{"formula": "aqueous cleavage of the Si-O bond of Si(CH3)3-OSi(OH)3 (a cluster model of a silylated oxide or low-k film) by water (helped by H2PO4⁻)", "case": "direct reaction in 1 M etchant without forming an adduct, 3 extra explicit solvent waters", "xc": "r2SCAN-D4/SMD//B3LYP-D4", "remark": "this method missed its lab check", "Gibbs free energy barrier at 25 °C (largest rise from the reactants or any preceding minimum) [kJ mol⁻¹]": 109.1, "log10 of the Eyring rate constant per bond (s⁻¹) at 25 °C and 1 M etchant": -6.3}
{"formula": "TaF5* + AlI2* -> TaF4* + AlFI2* on Al-terminated Al3Ta (110)", "xc": "harmonic transition-state theory on optB88-vdW//rev-vdW-DF2", "remark": "the same calculation in rev-vdW-DF2 missed its lab check on barriers", "base-10 logarithm of the per-site forward rate constant in s⁻¹ at 200 °C and unit coverages": 11.8, "base-10 logarithm of the per-site forward rate constant in s⁻¹ at 300 °C and unit coverages": 12.0, "base-10 logarithm of the per-site forward rate constant in s⁻¹ at 400 °C and unit coverages": 12.2, "base-10 logarithm of the per-site reverse rate constant in s⁻¹ at 300 °C and unit coverages": 4.8}
{"formula": "pristine AlN(10-10)", "case": "Mo atom (in ClMoO2; bonded to 2 O and Cl, and to 2 N of the surface) of reacted MoO2Cl2 (split into ClMoO2 (on Al and N) and Cl (on Al)), adsorbed at an areal density of 1.08/nm²", "xc": "r2SCAN on r2SCAN+rVV10 geometries", "remark": "other products may be lower; less sure, as electrons probably drifted into a level that the hole pulls down", "final-state Bader charge of Mo, including the core-hole charge [e]": 2.09, "adsorbate Bader electron gain in the core-hole state (overstates charge transfer)": 0.81}
{"formula": "W_5 cluster on α-Al2O3(0001) hydroxylated with 15.3 bridging OH per nm²", "case": "lowest-energy isomer identified, without surface reaction", "xc": "r2SCAN+rVV10", "remark": "this method missed its lab check; rests on an intact structure that is metastable against reacting with the surface", "island binding energy per atom with respect to well-separated adatoms (> 0 if bound) [eV]": 3.65, "E/atom above the bulk metal [eV]": 3.79, "energy released per atom on forming the adsorbed cluster from free gas-phase atoms (positive if exothermic) [eV]": 4.56, "E_3 + E_2 − E_N (adsorbed clusters, N the total number of atoms) [eV]": 6.62}
{"formula": "Zr-doped anatase TiO2 (1 Zr replacing Ti per 8 f.u.)", "case": "(001) epitaxial film at a biaxial misfit strain of +2%, P2 phase", "xc": "DFT (PBEsol)", "remark": "not checked against measurements", "frequency of the lowest optical mode at Γ in the 24-atom cell without LO-TO splitting [1/cm]": 54, "Gamma-point frequency of the top optical branch (24-atom cell, nonanalytic term omitted) [1/cm]": 799}
{"formula": "the aqueous cleavage of the Si-Ge bond of Si(OSiH3)3-GeH3 (a cluster model of SiGe under its native oxide) by F⁻", "case": "3 further explicit waters, etchant at 1 mol/L, associative path", "xc": "B3LYP-D4/C-PCM", "remark": "this method missed its lab check; rough, as its top isn't a saddle; ωB97M-V's barriers for Ge and SiGe are far above those from measured etch rates", "rise in G at 25 °C evaluated between the same two points as the ωB97M-V barrier [kJ mol⁻¹]": 40.7}
{"formula": "Al + Cs system (two neutral atoms in free space)", "case": "state: lowest found, energy reference: free atoms", "xc": "scalar-relativistic MP2", "remark": "not checked against measurements", "interatomic potential at 2.2 Å [eV]": 2.599, "interatomic potential at 2.4 Å [eV]": 1.222, "interatomic potential at 2.6 Å [eV]": 0.433, "interatomic potential at 2.8 Å [eV]": -0.002}
{"formula": "alpha-quartz silica", "sg": "P3221", "case": "pair made of O-site C and Cu in an interstitial position, defect charge -1, C1 point symmetry", "xc": "r2SCAN meta-GGA", "average distance between the defect C atom and 3 neighboring Si atoms [Å]": 1.746, "net spin magnetic moment [μB]": 0}
{"formula": "monoclinic (P21/c) ZrO2 with Ge on 12.5% of the cation sites, with the dopants clustered on neighbouring sites", "case": "stress-free, Zr28Ge4O64 cell", "xc": "DFT (PBEsol)", "remark": "not checked against measurements", "one third of the trace of the optical dielectric tensor": 5.25}
{"formula": "amorphous In-Ga-Zn oxide (In:Ga:Zn = 2:1:1)", "case": "O atom (bonded to 2 In and 1 Ga; 3.53 Å from the defect) at interstitial H (charge -1; as a hydroxyl; nearest metals Ga at 2.4 Å, Zn at 2.5 Å, In at 2.6 Å, Zn at 2.7 Å and Ga at 3.1 Å)", "xc": "LAK on r2SCAN geometries", "remark": "such values missed their lab check; a learned potential made the glass; metals trap two of the electrons, and in HSE06 such forms are almost never as stable as charge +1; includes a lasting rearrangement of the glass", "¹⁷O quadrupole coupling C_Q (eQV_zz/h) [MHz]": 4.51}
{"formula": "amorphous ternary oxide containing indium and gallium in a mole ratio of 2 to 1", "case": "O atom (bonded to 4 In; 3.64 Å from the defect) at an O vacancy (charge +2; the missing O was bonded to 3 In and 1 Ga; nearest metals In at 2.1 Å, Ga at 2.1 Å, In at 2.4 Å, In at 2.7 Å and Ga at 3.1 Å)", "xc": "r2SCAN meta-GGA", "remark": "not checked against measurements; a learned potential made the glass; without the cell's charged background, about 0.2 eV higher per unit of positive charge; with the core hole its sign may differ", "O 1s BE shift (initial state only) vs. mean O BE of the defect-free film [eV]": 0.43, "initial-state contribution to the O 1s binding energy shift, referenced to the same atom with no defect present [eV]": 0.39}
{"formula": "the gas-phase reaction SbH3 → SbH2 + H", "xc": "PBE0-D3(BJ)", "initial-state Sb-H bond length for the ligand that is lost [Å]": 1.708, "total Wiberg-Mayer bond index to the leaving ligand": 0.99, "relaxed bond stiffness (inverse compliance) of the bond being cleaved [N/m]": 228, "Bader charge of the leaving ligand in the reactant [e]": -0.32, "unrelaxed electronic dissociation energy [kJ mol⁻¹]": 285}